Simulation summary

| Compound | Symmetry | Case | Functional | Remark | Result |
|---|---|---|---|---|---|
| CaAgF$_4$ | I4/mcm, no. 140 | Br substitutional on F (Br$_{\mathrm{F}}$), substituted fraction x = 1/16 | AM05 | doubtful: the average over energy may be far from the value at the Fermi level itself, and can even change the other way | average DOS within approximately ±0.4 eV of the Fermi level 0.426 states/eV per atom |
| CdSnS2 | P4/mmm | neutral S-on-Sn antisite, 32-atom cell | r²SCAN | - | average DOS within approximately ±0.4 eV of the Fermi level 0.204 states/eV per atom |
| La$_3$Al$_4$Ge$_2$ | C2/m, no. 12 | Zn substitutional on Ge (Zn$_{\mathrm{Ge}}$), substituted fraction x = 1/6 | r2SCAN+SOC | - | average DOS within approximately ±0.4 eV of the Fermi level 0.420 states/eV per atom |
| Mg$_2$Hf$_2$Ti | I4/mmm, no. 139 | Li substitutional on Mg (Li$_{\mathrm{Mg}}$), substituted fraction x = 1/10 | r²SCAN | - | average DOS within approximately ±0.4 eV of the Fermi level 0.755 states/eV per atom |
| Mg2RhCoSb2 | C2/c | Pb substituting for Sb, 1 in 8 | GGA-PBEsol | - | average DOS within approximately ±0.4 eV of the Fermi level 0.579 states/eV per atom; spin polarisation near the Fermi level -1.30 %; M$_{tot}$ per cell 3.408 μB; largest single-site spin moment (m$_{max}$) 0.798 μB |
| Mg$_2$LaAg | F$\bar{4}$3m, no. 216 | Sr substitutional on La (Sr$_{\mathrm{La}}$), substituted fraction x = 1/8 | r2SCAN+D3(BJ) | - | average DOS within approximately ±0.4 eV of the Fermi level 0.591 states/eV per atom |
| ZrPtZn | P$\bar{6}$2m, no. 189 | - | r2SCAN+D3(BJ)-ATM | - | average DOS within approximately ±0.4 eV of the Fermi level 0.591 states/eV per atom |
| NbNi$_2$Al$_3$ | P4/mmm, no. 123 | neutral Nb monovacancy (V$_{\mathrm{Nb}}$), 24-atom host supercell | HSE | - | average DOS within approximately ±0.4 eV of the Fermi level 0.313 states/eV per atom |